Simulation summary

At the r²SCAN level, substitutional Cr solute on the Os site at the (0001) deformation fault (I2) in osmium (P63/mmc, no. 194) shows a Bader charge of Cr (on the site nearest the fault plane) of 0.97 e, a distance from Cr to its nearest atom (on the site nearest the fault plane) of 2.674 Å, a Bader charge of Cr (far from the fault) of 0.95 e, a distance from Cr to its nearest atom (far from the fault) of 2.652 Å and a relaxation volume (far from the fault) of -1.8 Å³.

At the r²SCAN level, chromium diffusing by the vacancy mechanism in trinickel silicide (Pm-3m, no. 221) (on Ni's site, paired with a vacancy of Ni) shows a Bader charge of Cr (in the lowest state) of 0.79 e, a magnetic moment of Cr (in the lowest state) of 2.78 μB, a relaxation volume (in the lowest state) of 0.8 Å³, a shortest Cr-Ni distance (in the lowest state) of 2.42 Å and a shortest Cr-Si distance (in the lowest state) of 2.49 Å.

According to r²SCAN, chromium diffusing by the vacancy mechanism in hafnium monocarbide (Fm-3m, no. 225) (on Hf's site, paired with a vacancy of Hf) has a Bader charge of Cr (at the transition state) of 1.34 e, a magnetic moment of Cr (at the transition state) of 2.03 μB, a relaxation volume (at the transition state) of -1.5 Å³ and a shortest Cr-C distance (at the transition state) of 2.07 Å.

At the r²SCAN level, interstitial Cr in Mo3Si (Pm-3n) shows a Bader charge of Cr of 0.05 e, a magnetic moment of Cr of 0 μB, a relaxation volume of 18.4 Å³, a shortest Cr-Mo distance of 2.20 Å and a shortest Cr-Si distance of 2.31 Å.